Simulation summary

crystal & space group & functional & calculated band gap [eV] \\
\hline
MgBiO3 & R3 & PBEsol & 0.89 \\